First-principles data

r²SCAN gives alpha-Pu2O3 a Pu spin moment magnitude (with SOC) of 4.14 μ_B and a net spin moment with SOC of 9.70 μB per formula unit. r2SCAN+rVV10 predicts that Rb4TlO3 (Cc, #9) has an O spin moment magnitude (with SOC) of 0.18 μ_B. r2SCAN+U gives CrSn2V3(PO4)6 (P1) a Cr spin moment magnitude (with SOC) of 2.39 μ_B and a net spin moment with SOC of 7.00 μB per formula unit. r²SCAN gives TaFe2 (P63/mmc) a Ta spin moment magnitude (with SOC) of 0.27 μ_B and a net spin moment with SOC of 4.29 μB per formula unit. r2SCAN+U+rVV10 gives K2WBr4Cl2 (C2/m, #12) a W spin moment magnitude (with SOC) of 1.22 μ_B. r²SCAN gives Fe2IrPd2Pt2 (C2/m, #12) a Fe spin moment magnitude (with SOC) of 3.41 μ_B, an Ir spin moment magnitude (with SOC) of 0.67 μ_B, a Pd spin moment magnitude (with SOC) of 0.27 μ_B, a Pt spin moment magnitude (with SOC) of 0.33 μ_B and a net spin moment with SOC of 8.44 μB per formula unit. r²SCAN predicts that Zr10NiSnSb4 (I422, #97) has a Ni spin moment magnitude (with SOC) of 0.13 μ_B and a net spin moment with SOC of 0.00 μB per formula unit. r²SCAN gives Ti2TaAl (P4/mmm, #123) a Ti spin moment magnitude (with SOC) of 0.54 μ_B. r²SCAN gives ZrTaCo2 (Amm2, #38) a Co spin moment magnitude (with SOC) of 0.80 μ_B and a net spin moment with SOC of 0.08 μB per formula unit. r2SCAN+rVV10 predicts that K3UTe4 (P2/c, #13) has a U spin moment magnitude (with SOC) of 1.52 μ_B. r²SCAN predicts that GdAuAl4Ge2 (R-3m, #166) has a Gd spin moment magnitude (with SOC) of 7.06 μ_B and a net spin moment with SOC of 7.17 μB per formula unit. r2SCAN+U+rVV10 predicts that Ti2ICl3 (Pmn2_1, #31) has a Ti spin moment magnitude (with SOC) of 1.55 μ_B. r²SCAN predicts that BiAm3O3 (C2/m, #12) has a Bi spin moment magnitude (with SOC) of 0.18 μ_B and a net spin moment with SOC of 18.08 μB per formula unit. r²SCAN predicts that Rb2CmTe3O12 (C2/m, #12) has a Cm spin moment magnitude (with SOC) of 5.36 μ_B. r²SCAN gives Ni4Pt3 (R3, #146) a Ni spin moment magnitude (with SOC) of 0.90 μ_B, a Pt spin moment magnitude (with SOC) of 0.35 μ_B and a net spin moment with SOC of 4.29 μB per formula unit. r2SCAN+U predicts that Sr2AlWO6 (I4/mmm) has a W spin moment magnitude (with SOC) of 0.39 μ_B. r²SCAN gives CsLiNpO3 (Cmcm, #63) a Np spin moment magnitude (with SOC) of 2.49 μ_B and a net spin moment with SOC of 2.87 μB per formula unit. r2SCAN+U+rVV10 predicts that MoI3 (P6_3/mcm, #193) has a Mo spin moment magnitude (with SOC) of 2.47 μ_B. r2SCAN+U gives Co3SnO8 (P6_3mc, #186) a Co spin moment magnitude (with SOC) of 0.94 μ_B and a net spin moment with SOC of 3.00 μB per formula unit. r²SCAN predicts that UPu2S6 (Immm, #71) has a U spin moment magnitude (with SOC) of 1.51 μ_B, a Pu spin moment magnitude (with SOC) of 4.09 μ_B and a net spin moment with SOC of 9.61 μB per formula unit. r2SCAN+U predicts that Ca3FeAlHf2SiO12 (I-42d, #122) has a Fe spin moment magnitude (with SOC) of 3.78 μ_B. r²SCAN predicts that Sr2MnTe2F2 (P-4m2, #115) has a Mn spin moment magnitude (with SOC) of 4.30 μ_B. r²SCAN gives NiPt (Cmcm, #63) a Ni spin moment magnitude (with SOC) of 1.00 μ_B, a Pt spin moment magnitude (with SOC) of 0.36 μ_B and a net spin moment with SOC of 1.29 μB per formula unit. r²SCAN predicts that CsBiCuF6 (P1, #1) has a Cu spin moment magnitude (with SOC) of 0.76 μ_B and a net spin moment with SOC of 1.00 μB per formula unit. r²SCAN gives TaCrP (Pnma) a Cr spin moment magnitude (with SOC) of 1.67 μ_B and a net spin moment with SOC of 1.77 μB per formula unit. r²SCAN predicts that ScTaSn (P4/nmm) has a Sc spin moment magnitude (with SOC) of 0.19 μ_B and a net spin moment with SOC of 0.43 μB per formula unit. r2SCAN+U+rVV10 predicts that Cs2TlTiBr6 (P-1, #2) has a Ti spin moment magnitude (with SOC) of 0.89 μ_B and a net spin moment with SOC of 1.00 μB per formula unit. r2SCAN+U predicts that BaPuCl6 (R-3, #148) has a Pu spin moment magnitude (with SOC) of 3.68 μ_B and a net spin moment with SOC of 3.84 μB per formula unit. r²SCAN predicts that Ta2Fe3Si (P6_3/mmc, #194) has a Fe spin moment magnitude (with SOC) of 2.12 μ_B. r²SCAN predicts that Ti5WMn6 (Cmmm) has a Ti spin moment magnitude (with SOC) of 0.57 μ_B, a W spin moment magnitude (with SOC) of 0.49 μ_B and a net spin moment with SOC of 3.05 μB per formula unit. r2SCAN+rVV10 predicts that NaMgPuCl6 (P-31c, #163) has a Pu spin moment magnitude (with SOC) of 4.55 μ_B and a net spin moment with SOC of 4.86 μB per formula unit. r²SCAN gives Na2PdNpO6 (R-3, #148) a Np spin moment magnitude (with SOC) of 0.93 μ_B.